DFT results

Crystal & Space group & System & Functional & Remark & Result \\
\hline
tetragonal C1 Fe1 La1 N1 (100) & P4/nmm & film 3.6 angstroms in thickness & MS1 & doubtful: it includes the strain energy of another functional's geometry & surface formation energy 1.65 J/m2 \\
orthorhombic Co6 Fe1 Mn5 & Cmmm & - & PBEsol & - & density of states within about 0.4 eV of the Fermi energy 0.846 states/eV per atom; spin polarization ratio near the Fermi energy 62.95 %; shear modulus (VRH average) 115.0 GPa; Young's modulus (Voigt–Reuss–Hill average) 294.8 GPa; maximum site-projected spin moment 2.774 Bohr magnetons; Hill-averaged Poisson ratio 0.281 \\